Computed values

At the hybrid DFT (HSE06) level, K4TlInCl6 (C2/m) shows an arithmetic mean of the Voigt and Reuss shear moduli of 8.43 GPa, a Young's modulus (Voigt–Reuss–Hill average) of 21.83 GPa, an energy relative to the composition-weighted average of K2TlCl3 and K2InCl3 in their Immm forms of -0.006 meV per atom, a Voigt-Reuss-Hill Poisson ratio ν_VRH of 0.295, a v_L (polycrystal) of 3.153 km/s and a shear sound speed (polycrystalline) of 1.701 km/s.

At the PET-OMAD-S (machine-learned potential) level, Cu3SbTeSe3 (Cm) shows an arithmetic mean of the Voigt and Reuss shear moduli of 17.97 GPa, a Young's modulus (Voigt–Reuss–Hill average) of 49.18 GPa, a frequency of the highest optical mode at Γ in the computed cell of 206.0 cm^-1, an energy relative to the composition-weighted average of Cu3SbSe4 and Cu3SbTe4 in their I-42m forms of 4.245 meV per atom, a Voigt-Reuss-Hill Poisson ratio ν_VRH of 0.369 and a v_L (polycrystal) of 3.791 km/s.

According to PET-OMat-S (machine-learned potential), SnPb2Si3C4Ge2 (P1) has an arithmetic mean of the Voigt and Reuss shear moduli of 34.82 GPa, a Young's modulus (Voigt–Reuss–Hill average) of 91.72 GPa, a frequency of the highest optical mode at Γ in the computed cell of 844.5 cm^-1, an energy relative to the composition-weighted average of Sn3Si3C4Ge2 and Pb3Si3C4Ge2 in their Cm forms of -12.94 meV per atom, a Voigt-Reuss-Hill Poisson ratio ν_VRH of 0.317 and a v_L (polycrystal) of 4.533 km/s.

According to PET-OMAD-S (machine-learned potential), the Ca-Ag-In compound Ca2Ag3In2 (C2/m, No. 12) has an arithmetic mean of the Voigt and Reuss shear moduli of 16.82 GPa, a Young's modulus (Voigt–Reuss–Hill average) of 45.66 GPa, a Voigt-Reuss-Hill Poisson ratio ν_VRH of 0.357, a v_L (polycrystal) of 3.420 km/s, a shear sound speed (polycrystalline) of 1.611 km/s and a θ_D from the mean sound velocity of 189.3 K.